Q: What does DD-RSH-CAM give for Nb on Ge's site in diamond-cubic Ge (space group Fd-3m)?
A: The displacement of the Nb atom from the lattice site (charge 0) is 0.27 Å and the displacement of the Nb atom from the lattice site (charge -1) is 0.13 Å.